* Y2Sc3N5 [C2/m], -1.5% biaxial strain in the (001) plane: DFT-LDA computed bandgap 0.00 eV
* ordered W₀.₅Mo₀.₅S₂, two-dimensional (2D) nanosheet: DFT (PBE) electron affinity χ 4.12 eV
* O₆Si₂Ti [C2], +0.75% isotropic strain within the (001) plane: RPBE harmonic average of the effective mass of holes over crystal directions 3.040 m_e, elastic strain energy 0.344 meV atom⁻¹, average in-plane normal stress (+ tensile, − compressive) 0.498 GPa
* CrSi₆Ti₂ [C222]: DFT (PBE) density of states N(E) averaged over approximately E_F ± 0.2 eV 0.364 states/eV per atom
* Te₂Zr, two-dimensional (2D) nanosheet: DFT (PBEsol) unit-cell parameter a 3.876 Å, mean NN distance 2.882 Å, distance between the outermost atomic planes 3.632 Å, d_min(Zr–first shell) 2.882 Å, largest Zr–ligand distance in the first coordination shell 2.882 Å
* GaS, two-dimensional (2D) nanosheet: DFT (PBE) VBM depth below vacuum 6.22 eV
* Co₈InO₁₃ [R3̄]: PBE+U ΔH_f -1.16 eV/atom
* Mg₆S₂Se₃Te [P3m1]: DFT (PBEsol) bulk modulus 48 GPa